Simulation summary

Compound, Symmetry, Case, Theory, Remark, Result
isolated Au adatom at the B-type step (triangular microfacet) on Cu(111), -, -, RPBE, the same calculation in r2SCAN+rVV10 missed its lab check on barriers, "energy barrier for adatom hops across the upper terrace 0.060 eV; step-edge diffusion barrier (hopping along the step's foot) 0.359 eV; E_a for step descent by hopping (initial state at the upper step edge) 0.310 eV; ΔE_ES for the hopping mechanism, E_TS(descent) − E_TS(terrace) 0.154 eV; step-down diffusion barrier via atomic exchange, relative to the upper-edge site 0.251 eV; additional step-edge barrier for exchange descent, taken as descent saddle energy minus terrace saddle energy 0.096 eV"
gas-phase dissociative electron attachment e⁻ + TiCpMe3 → TiCpMe2⁻ + CH3, -, -, r²SCAN-D4//ωB97X-D3(BJ), not checked against measurements, thermochemical threshold at 0 K 1.78 eV
amorphous In-Zn oxide (In:Zn = 5:1), -, "In atom (neighbours O at 2.07, 2.11, 2.11, 2.18, 2.40 and 2.44 Å; nearest metal In at 3.12 Å; 4.98 Å from the defect) at an O vacancy holding one H (charge 0; as H on metal; the missing O was bonded to 3 In and 1 Zn; nearest metals Zn at 2.1 Å, In at 2.1 Å, In at 2.2 Å, In at 2.4 Å and In at 3.4 Å)", LAK on r²SCAN geometries, not checked against measurements; a learned potential made the glass; it may ionize in a larger cell; the isotropic part lacks core polarization; this form is never the stable one in HSE06, isotropic hyperfine interaction with the indium-115 nucleus 53.5 MHz; ¹¹⁵In HFCC (smallest-magnitude principal component) 52.1 MHz; intermediate-magnitude principal value of the ¹¹⁵In hyperfine tensor 52.3 MHz; A_max(¹¹⁵In) (hyperfine principal value of largest magnitude) 56.2 MHz
4H-SiC, P63mc, "Ca on Si's site, on the quasi-cubic site of Si, net spin 2 μB at charge 0 and 1 μB at charge -1", r2SCAN meta-GGA, "the spin is unsure; from an extrapolated curve; such barriers missed their lab check, and real ones can be far lower", "ΔE_b for hole capture, q = -1 (classical, from potential energy curves along the configuration coordinate) 0.33 eV"
"GaMe3 adsorbed on fluorinated rutile TiO2(110), with 5.2 terminal F and 5.2 bridging F per nm²", -, "coverage 0.87 per nm², intact", r²SCAN+rVV10, "the gap nearly closes, so it's sensitive to the cell and method; the surface is metastable, as it has a lower form; at best metastable, as a reacted form is lower in r2SCAN+rVV10", closest nonbonded contact between adsorbate Ga and surface F 2.89 angstrom; largest Δd(Ga-C) on adsorption 0.016 angstrom
"unsupported ultrathin film of alpha-phase Al2O3 (corundum, R-3c) consisting of 8 cation layers parallel to (01-12)", -, "indexed on a 4.8 × 4.8 × 13.0 Å cell, 2×2 cell, bare, doped with 1 Y for Al per 97 Å² cell, dopants in the middle layers", r²SCAN on r²SCAN+rVV10 geometries, not checked against measurements, solution energy (taking up bixbyite Y2O3 and giving off corundum) 2.591 eV per Y; abs. change in face-to-face E_vac offset (doped vs. undoped) 0.20 eV
initially clean Ni(111) after adsorption of 9.6 Cl atoms per nm², -, "reaction Cl(g) → Cl(surface), 0.62 nm² cell", rev-vdW-DF2//r²SCAN+rVV10, r2SCAN+rVV10 missed its lab check, average reaction energy from zero to this coverage -3.06 eV
Ru(0001) with 1 ML of H in fcc sites, -, "F atom (in C4HF6; bonded to C; F-C 1.31 Å; one of 2 alike) of reacted hexafluorobutadiene (turned into C4HF6 (with H from the slab, on Ru)), coverage 0.99 per nm²", r²SCAN+rVV10, other products may be lower, vertical position with respect to the top non-H surface atom prior to adsorption 3.5 angstrom
InP, -, "nitrogen–vacancy defect pair (N_P–Vac_P), in the lowest form on its migration path", HSE06 hybrid DFT, a rival form or path lies close; the same calculation in r2SCAN missed its lab check, "lowest principal value of the elastic dipole tensor for q = +1, E_F = E_VBM (positive = expansive) -19.4 eV; elastic dipole P_mid (intermediate eigenvalue, positive for outward expansion of the crystal), charge +1, E_F = VBM -13.1 eV; highest elastic dipole principal value for the defect with charge +1, Fermi level at the top of the valence band (expansion positive) -8.8 eV"
aqueous cleavage of the Si-O bond of Si(OSiH3)(OH)2-OSiH3 (a cluster model of SiO2) by water (helped by NH4⁺), -, "3 further explicit waters, etchant at 1 mol/L, associative path", ωB97M-V/SMD//B3LYP-D4, this method missed its lab check; the change with temperature is unreliable, activation free energy at 80 °C (largest rise from the reactants or any earlier minimum) 106.0 kJ/mol; log10 of the Eyring rate constant per bond (s⁻¹) at 80 °C and 1 M etchant -2.8
gas-phase dissociative electron attachment e⁻ + YCl2(SMe) → YCl2 + SMe⁻, -, -, PBE0-D3(BJ)//ωB97X-D3(BJ), not checked against measurements, thermochemical threshold at 0 K 1.99 eV
gaseous Fe(O2CH)2, -, name: bis(formato)iron, ωB97X-D3(BJ), -, distance from the iron centre to a ligand oxygen atom 2.077 angstrom; θ_min(O–Fe–O) 64 degrees; maximum O–Fe–O valence angle 136 degrees
gaseous HNiPr2, -, name: diisopropylamine, ωB97X-D3(BJ), -, ZPVE 5.629 eV
amorphous InGaZnO4 of low density (5.24 g/cm³), -, "O atom (neighbours Ga at 1.83 Å (which has 3 O), Ga at 1.87 Å (4 O), Zn at 1.94 Å (4 O); 2.93 Å from the defect) at an O vacancy (charge +1; the missing O was bonded to 2 In and 1 Ga; nearest metals Ga at 1.8 Å, In at 2.3 Å, In at 2.4 Å, Ga at 3.2 Å and In at 3.4 Å)", LAK on r²SCAN geometries, a learned potential made the glass; this form is never the stable one in HSE06, N_s↑ − N_s↓ in the atom's PAW sphere 0.007 electrons; p component of the local spin magnetization in the PAW sphere 0.068 electrons
Al(OAc)⁺ + OAc⁻ channel in the electron-impact ion-pair dissociation of gas-phase Al(OAc)2, -, -, PBE0-D3(BJ)//ωB97X-D3(BJ), not checked against measurements, thermochemical threshold at 0 K 8.58 eV
Ruddlesden-Popper Sr4Ti3O10, -, "(001) film at -3% biaxial strain, space group Cmce", r²SCAN+rVV10, not checked against measurements; the Ruddlesden-Popper cell can't hold tilts that may lower it, mean bond distance around Sr 2.651 angstrom; smallest nearest-neighbor distance around Sr 2.511 angstrom; CN_eff(Sr) 9.7; greatest distance of any Sr atom from its ideal site 0.06 angstrom; mean bond distance around Ti 1.930 angstrom; smallest nearest-neighbor distance around Ti 1.901 angstrom
"the aqueous cleavage of the Si-Si bond of Si(OH)2-Si on an edge of a ten-atom cage cut from silicon and capped with H, as on a (100) face (a cluster model of silicon) by OH⁻", -, "3 further explicit waters, etchant at 1 mol/L, associative path", r²SCAN-D4/SMD//B3LYP-D4, "this method missed its lab check; in ωB97M-V/SMD it lies below a neighboring minimum, so is no barrier from that side", free energy of the Si–Si cleavage transition state TS2 at 25 °C relative to the reactants at infinite separation 2.6 kJ/mol
B2 AlRu, Pm-3m, ruthenium vacancy defect (Vac_Ru), RPBE, not checked against measurements, isotropic elastic dipole (positive for lattice expansion) -2.3 eV
gas-phase reaction AlCl2(NHMe) → AlHCl2 + HN=CH2, -, -, r²SCAN-D4//PBE0-D3(BJ), not checked against measurements; the saddle lies below the separated products, "H_TS − H_reactants at 298 K, single step 153.1 kJ/mol"
wurtzite AlN with 4.17% Zn and 4.17% Ti on the cation sublattice, -, "stress-free, one quasi-random Al44Zn2Ti2N48 cell, lowest unconstrained path found for polarization reversal in 48 formula units", HSE06 on r²SCAN+rVV10 geometries, not checked against measurements, barrier height for polarization switching 84.4 meV per formula unit
an isolated pair of neutral Kr and La atoms, -, "lowest electronic state found, head-on collision, by centre-of-mass energy", scalar-relativistic MP2, "not checked against measurements; less sure, as one determinant describes the pair poorly", minimum interatomic separation R_min in a collision at 3 eV 2.314 angstrom
GaN, -, "iron–vacancy defect pair (Fe_Ga–Vac_N), charge +3, spin 5/2, about C3v symmetry, nucleus: Ga with 4 N at 1.91 to 2.00 Å and 1 Fe at 2.71 Å, 2.71 Å from the atom with the most spin, mean of 3 alike", HSE06 hybrid DFT, "the sign means little, as η is near 1", ⁶⁹Ga quadrupole coupling constant 23.2 MHz; electric field gradient asymmetry parameter 0.95
shorted metal-ferroelectric-metal structure of Pca2_1 Hf0.5Zr0.5O2(001) with Mo(110) as top and bottom electrodes, -, "8 cation planes thick, ordered alloy, at +1% biaxial strain, bcc Mo strained to fit the film, abrupt single-domain model, polarization counted from cubic fluorite", r²SCAN+rVV10, this method missed its lab check; includes any change in the interface's bonding, change in the interfacial barrier E_C − E_F on ferroelectric switching (P away from minus toward the electrode) 0.39 eV; ferroelectric modulation of the electron barrier height after scaling to a thick film (polarisation away from minus towards the electrode) 0.41 eV; λ_eff of the electrode/film interface 0.036 angstrom
NMe3 adsorbed on bare Rh(111), -, "coverage 1.01 per nm², intact", r²SCAN+rVV10, -, deformation energy of the substrate 0.12 eV; E_def(adsorbate) 0.06 eV; interaction energy of the strained adsorbate and surface in the distortion/interaction analysis -1.77 eV; non-local van der Waals contribution to the adsorption energy -0.51 eV